Calculated properties

Task: estimate the r²SCAN result for monoclinic Mg2Zn2CdSe4Te (Cm, monoclinic) (R3m order with 40% unlike pairs).
Answer: energy difference ΔE with respect to the Cm arrangement having 47% dissimilar-atom pairs 5.957 meV/atom